Simulation summary

PBEsol gives InGa3P3As (Cm, #8) a formation energy of -0.3 eV per atom. PBEsol gives BaAu2Ga2 (I4/mmm) a volume of 22 Å³ per atom. r²SCAN predicts that CdIn2SiO6 (R3, #146) (under biaxial strain of +0.75% in the (0001) plane) has a lowest optical phonon at the zone centre (negative if imaginary) of 101.2 cm⁻¹, a mean electronic relative permittivity of 4.241, a long-wavelength refractive index (mean over directions) of 2.059 and a birefringence (extraordinary less ordinary index) of -0.066. r²SCAN predicts that La2Mn2O3Te2 (Immm, #71) (remark: without LO-TO splitting) has a highest zone-center phonon frequency of 434 cm⁻¹. HSE06 gives Ta4Rh3Au5 (Cm, #8) a density of states within about 0.4 eV of the Fermi level of 0.439 states/eV per atom and an energy of mixing from TaRh2 and TaAu2 in the Cmcm structure of 22.47 meV/atom. HSE06 gives Hf2GaC (R-3m) a density of states within about 0.2 eV of the Fermi level of 0.230 states/eV per atom, a mean Fermi velocity of 6.624 10⁵ m/s, a shear modulus (Hill average) of 101.1 GPa, a Young's modulus (Hill average) of 246.0 GPa, an elastic constant C11 of 320.4 GPa and an elastic constant C12 of 68.35 GPa. r²SCAN gives BaScGeF (P4/nmm, #129) (under biaxial strain of +2% in the (110) plane) a lattice constant a of 4.688 Å, a lattice constant c of 9.486 Å, a density of 4.366 g/cm³, a mean distance to the nearest neighbour of 2.718 Å, a shortest distance from F to its first shell of neighbours of 2.707 Å and a longest distance from F to its first shell of neighbours of 2.707 Å. rVV10 gives WPtS2Se2 (C2/m, #12) (remark: without LO-TO splitting) a highest zone-center phonon frequency of 302 cm⁻¹. HSE06 gives MgAl2O4 spinel (Fd-3m) (-1.6% biaxial strain in the (111) plane) a theoretical band gap of 7.4 eV. LDA predicts that TaTiCo4Al4 (Cmmm, #65) has a density of states within about 0.4 eV of the Fermi level of 0.903 states/eV per atom, a spin polarisation near the Fermi level of -35.74 % and a largest spin moment on one atom of 1.304 μB. SCAN+rVV10 predicts that In3GaP2As2 (Cm, #8) has a volume of 25 Å³ per atom. GW (G0W0@HSE06) predicts that CsNaPH (P3m1, #156) has a theoretical band gap of 2.7 eV.